step in which adsorbed AlH(CH<sub>3</sub>)<sub>2</sub> and adsorbed ScBr<sub>3</sub> react to give adsorbed AlH(CH<sub>3</sub>)<sub>2</sub>Br and adsorbed ScBr<sub>2</sub> on Al/Sc-terminated Al<sub>3</sub>Sc(111) by harmonic transition-state theory on rev-vdW-DF2 (remark: this method missed its lab check on barriers; the saddle is only one stage's, and another may be higher; DFT didn't follow the whole path) => log10 of the forward reaction rate per site in s⁻¹ at unit coverages and 200 °C 3.8, log10 of the forward reaction rate per site in s⁻¹ at unit coverages and 300 °C 5.2, log10 of the forward reaction rate per site in s⁻¹ at unit coverages and 400 °C 6.2, log10 of the reverse rate constant in s⁻¹ at 300 °C, per site at unit coverages 12.6
electron-impact fragmentation of VOF<sub>3</sub> gas into the cation VOF<sub>2</sub>⁺ and the atomic anion F⁻ by PBE0-D3(BJ)//ωB97X-D3(BJ) (remark: not checked against measurements) => reaction threshold energy from thermochemistry at 0 K 11.99 eV
strontium- and tin-codoped wurtzite GaN, with 4.17% and 4.17% of cation sites occupied, respectively, fully relaxed, single Ga<sub>44</sub>Sr<sub>2</sub>Sn<sub>2</sub>N<sub>48</sub> SQS by r²SCAN+rVV10 (remark: not checked against measurements) => thickness-extensional coupling factor squared, k_t² 2.0 %
oxidative addition reaction Pt(CH<sub>3</sub>)<sub>2</sub> + HCl → PtH(CH<sub>3</sub>)<sub>2</sub>Cl in the gas phase by ωB97M-V on a saddle from the learned potential OrbMol-v2 (remark: not checked against measurements; DFT didn't confirm this saddle) => E<sub>el</sub>(TS) − E<sub>el</sub>(separated reactants) for singlet step 2 of 2 -37.1 kJ/mol
one additional In atom in an amorphous SiOₓ network with x = 1.5, total charge +1, E<sub>F</sub> halfway between the band edges, sample mean over cells with the metal at each cell's lowest-energy site by PBEsol on r²SCAN geometries (remark: not checked against measurements; the glass is a bond-switching model) => incorporation energy with respect to bulk In 1.31 eV, E<sub>sol</sub> vs. isolated In atom -1.42 eV
the gas-phase dissociative ionization e⁻ + BCl(OtBu) → B(OtBu) + Cl⁺ + 2 e⁻ by ωB97M-V//ωB97X-D3(BJ) (remark: not checked against measurements) => reaction threshold energy from thermochemistry at 0 K 15.99 eV
2H-aluminium nitride, aluminum-site zinc (Zn<sub>Al</sub>), 1E20 defects/cc, defect charge -1, free-carrier scattering off by PBEsol (partly with r²SCAN force constants) + T-matrix and Boltzmann transport (remark: the same calculation in r2SCAN missed its lab check on dopants that give free carriers; the defect's scattering is probably a little low) => κ<sub>lat</sub> perpendicular to c at 300 K 152 W/(m K), phonon thermal conductivity parallel to the c-axis at T = 300 K 149 W/(m K)
HfO<sub>2</sub>/SiO<sub>2</sub>/Si(001), Si atom (bonded to 4 O at 1.60 to 1.63 Å; 2.5 Å into the amorphous SiO2 from the SiO2/HfO2 interface nearest the channel's upper face) in a stack by r²SCAN ΔSCF on HSE06 geometries (remark: atoms' shifts narrowly missed their lab check; one small model of the interface; the frozen core made Si's shifts 12% too large in test molecules; includes this model's interface dipole) => Si 2p core-level shift with respect to the mean binding energy in the silicon interior 3.69 eV
gadolinium- and scandium-doped Pca2_1 HfO<sub>2</sub> with the two dopants on 3.12% and 3.12% of the cation sites respectively and 1.56% of the O sites vacant for charge compensation, fully relaxed at zero stress, one Hf<sub>30</sub>GdScO<sub>63</sub> special quasirandom structure, uniform switching path that exchanges the polar and spacer layers by LDA (remark: not checked against measurements) => energy difference between the reversed and initial states at fixed dopant positions 20.2 meV per formula unit, P<sub>s</sub> along c (ΔP/2) 53.3 μC/cm2
gas-phase reaction ZrCl(OMe)3 → Zr(OMe)3 + Cl by PBE0-D3(BJ) => Zr-Cl internuclear distance to the outgoing ligand in the undissociated reactant 2.393 Å, total Wiberg-Mayer bond order to the leaving ligand 0.84, reciprocal of the compliance constant of the bond that breaks 197 N/m, QTAIM charge of the leaving ligand in the reactant -0.70 e, vertical electronic dissociation energy (unrelaxed fragments) 529 kJ/mol
TiAlN<sub>2</sub> (I4<sub>1</sub>/amd) by RPBE on rescaled r²SCAN geometries => E<sub>f</sub> -1.14 eV per atom
α-aluminium oxide, carbon–vacancy complex (C<sub>O</sub>–V<sub>O</sub>), charge +1, spin 1/2, about C1 symmetry, nucleus: O with 4 Al at 1.86 to 1.98 Å, 2.79 Å from the atom with the most spin by HSE06 => isotropic ¹⁷O HFCC -23.1 MHz, anisotropic ¹⁷O hyperfine coupling constant b (A∥ = a + 2b) -5.13 MHz, e²qQ/h for ¹⁷O 2.31 MHz, EFG asymmetry (V<sub>xx</sub> − V<sub>yy</sub>)/V<sub>zz</sub> 0.54, spin density integrated over the atom's Voronoi cell 0.035 electrons, s-orbital spin population in the atom's PAW sphere 0.003 electrons